{"formula": "an isolated pair of neutral Mg and Mo atoms", "case": "lowest electronic state found, spin-unrestricted", "xc": "scalar-relativistic r²SCAN", "2M_S at R = 0.9 Å": 2, "2M_S at R = 1 Å": 2, "2M_S at R = 1.1 Å": 2, "2M_S at R = 1.2 Å": 2, "2M_S at R = 1.3 Å": 2, "2M_S at R = 1.6 Å": 4}
{"formula": "MoO2Cl2 adsorbed on Si(110), with one H on each top Si atom", "case": "coverage 0.80 per nm², reacted: MoO2HCl2 (with H from the surface, on Si)", "xc": "rev-vdW-DF2//r²SCAN+rVV10", "remark": "not checked against measurements; other products may be lower", "E_ads for reactive adsorption from the gas phase (negative if exothermic) [eV]": -0.51}
{"formula": "NiAl (nickel monoaluminide)", "sg": "Pm-3m", "case": "Hf substituting for Al at the (112) antiphase boundary, with a shift of 1/2[11-1]", "xc": "RPBE on r²SCAN geometries", "remark": "not checked against measurements", "E_seg at the site nearest the fault plane, negative for binding [eV]": -0.314, "E_seg at the most stable site near the fault, negative for binding [eV]": -0.311}
{"formula": "polar dissociation of an isolated RhCl3 molecule to RhCl2⁺ and Cl⁻ by electron impact", "xc": "ωB97M-V//ωB97X-D3(BJ)", "remark": "not checked against measurements; a ground state's spin is unsure", "thermochemical threshold at 0 K [eV]": 8.69}
{"formula": "unpassivated a-HfO2 surface", "case": "reaction HfCl4 → HfCl3* + Cl* (dissociative adsorption), 1.19 nm² cell", "xc": "HSE06-D3(BJ)//r²SCAN+rVV10", "remark": "not checked against measurements; one patch of a glass that a learned potential made", "E(product) − E(separated reactants) [eV]": -2.82, "reaction energy (from the separated reactants to the product, at the best site found) [eV]": -4.07}
{"formula": "(111)/(110) interphase boundary between fcc iridium and CsCl-structure RuAl", "case": "listed from the bottom up, matched at 15:8 surface cells, strained by up to 1.7%, close-packed rows parallel", "xc": "r²SCAN + Landauer transport", "remark": "this method missed its lab check on sharp joins of pure metals; an idealized interface; it has moments that may be an artifact", "specific resistance (resistance × area) [fΩ m²]": 1.14, "mean probability of electron backscattering into the lower Ir for incidence from that side [%]": 69.6, "mean interface reflection probability for electrons from the upper RuAl [%]": 58.6, "conductance per area from the Landauer formula [×10¹⁵ S/m²]": 0.5634}
{"formula": "amorphous indium gallium zinc oxide with an atomic ratio of In:Ga:Zn = 4:1:1", "case": "In atom (bonded to 6 O; 3.92 Å from the defect) at interstitial H (charge +1; as a hydroxyl; nearest metals Zn at 2.2 Å, Zn at 2.3 Å, In at 2.7 Å, In at 2.7 Å and In at 2.8 Å)", "xc": "r2SCAN", "remark": "such values missed their lab check, which had only other elements; a learned potential made the glass; includes a lasting rearrangement of the glass; the sign means little, as η is near 1", "C_Q(¹¹⁵In) [MHz]": 168, "quadrupole asymmetry parameter η": 0.97}
{"formula": "gas-phase dissociative electron attachment e⁻ + SiCl(OEt) → SiCl⁻ + OEt", "xc": "B2GP-PLYP-D3(BJ)//ωB97X-D3(BJ)", "remark": "not checked against measurements; a structure keeps a stray imaginary mode", "thermochemical threshold at 0 K [eV]": 3.64}
{"formula": "C_O substitution in the Ru(0001)/amorphous SiO2/Ru(0001) sandwich containing 1.1 extra O per nm²", "case": "9.2 Å from the electrode's outer plane at interface 1, in the amorphous SiO2, at a site bonded to 2 Si, 10.5×10¹³ per cm²", "xc": "r2SCAN", "remark": "one site in one model", "q at E_F of the electrode [e]": 0.00, "number of electrons transferred from the defect to the electrode (Bader)": -0.03, "net Bader charge of the C atom [e]": -1.57, "nearest-neighbor distance of the C atom, to O [Å]": 1.51}
{"formula": "polar orthorhombic (Pca21) Hf0.5Zr0.5O2 with Al on 6.25% of the cation sites and Ta on 6.25% of the cation sites", "case": "(001) film at -2% biaxial strain, one quasi-random Hf14Zr14Al2Ta2O64 cell", "xc": "r2SCAN", "remark": "not checked against measurements", "one third of the trace of the static dielectric tensor at fixed strain": 22.2, "low-frequency dielectric constant along the growth direction at constant strain": 24.3, "tr(ε_∞)/3": 4.86, "static dielectric constant along the long a axis at fixed strain": 19.3, "constant-strain static dielectric constant, b-axis component": 23.0, "static relative permittivity ε_r along the polar c-axis at constant strain": 24.3}
{"formula": "a 2-atom Zn cluster on Ru(0001)", "case": "unreacted with the surface", "xc": "RPBE", "remark": "the same calculation in r2SCAN+rVV10 missed its lab check", "energy of the heaped or upright form less the flat-lying form [eV]": 0.86}
{"formula": "third transition state in the aqueous cleavage of the Si-O bond of Si(OSi(OH)3)F2-OSi(OH)3 (a cluster model of SiO2) by F⁻", "case": "3 further explicit waters, etchant at 1 mol/L, associative path; at this point: 2 H transfers", "xc": "B3LYP-D4/C-PCM", "Si–O(leaving group) distance [Å]": 1.800, "magnitude of the imaginary vibrational frequency [1/cm]": 641}